Calculated properties

* TiNi6Zn5 (space group P2/m), (001) surface, sites: 1: RPA, on RPBE's structures hydrogen adsorption energy in the random phase approximation -0.55 eV, sulfur adsorption energy in the random phase approximation -1.77 eV, hydrogen adsorption energy minus sulfur adsorption energy within the random-phase approximation (RPA) 1.21 eV
* (001)-oriented orthorhombic LaMg₂Pd surface (space group Cmcm): RPA, on RPBE's structures hydrogen adsorption energy in the random phase approximation -0.45 eV, E_ads^RPA(CO) -0.96 eV, atomic hydrogen adsorption energy minus CO adsorption energy within the random-phase approximation (RPA) 0.50 eV
* (11-20)-oriented rhombohedral LiNi₃Ga₄ surface (space group R-3m), sites: 1: RPA, on RPBE's structures hydrogen adsorption energy in the random phase approximation -0.13 eV
* (100)-oriented tetragonal Cr₄Al surface (space group I4/m), sites: 1: the study of adsorption in the RPA (on RPBE's orbitals and r2SCAN's structures) hydrogen adsorption energy in the random phase approximation -0.75 eV, nitrogen adsorption energy in the random phase approximation -1.18 eV, hydrogen adsorption energy minus nitrogen adsorption energy within the random-phase approximation (RPA) 0.43 eV
* (001)-oriented FeB-type zirconium monogermanide surface, sites: 1: RPA, on RPBE's structures hydrogen adsorption energy in the random phase approximation 0.06 eV
* (001)-oriented orthorhombic Ta₂Ru₃Pd₃ surface (space group Pmmm): RPA, on RPBE's structures hydrogen adsorption energy in the random phase approximation -0.63 eV, E_ads^RPA(CO) -1.66 eV, atomic hydrogen adsorption energy minus CO adsorption energy within the random-phase approximation (RPA) 1.03 eV
* (001)-oriented monoclinic Mg₂Zr surface (space group C2/m), sites: 1: RPA, on RPBE's structures hydrogen adsorption energy in the random phase approximation -0.55 eV
* (101)-oriented CuAu-type NiPt surface: RPA, on RPBE's structures hydrogen adsorption energy in the random phase approximation -0.50 eV
* (010)-oriented monoclinic Cu₂CdSiSeS₃ surface (space group Cm), sites: 1: RPA, on RPBE's structures hydrogen adsorption energy in the random phase approximation 0.94 eV
* (101)-oriented tetragonal TaRh surface (space group P4/mmm), sites: 1: RPA, on RPBE's structures hydrogen adsorption energy in the random phase approximation -0.78 eV
* (001)-oriented tetragonal Fe₂Co₃ surface (space group I4/mmm), sites: 1: RPA, on RPBE's structures hydrogen adsorption energy in the random phase approximation -0.15 eV
* (100)-oriented cubic zirconium(IV) carbide surface, sites: 1: RPA, on RPBE's structures hydrogen adsorption energy in the random phase approximation -0.47 eV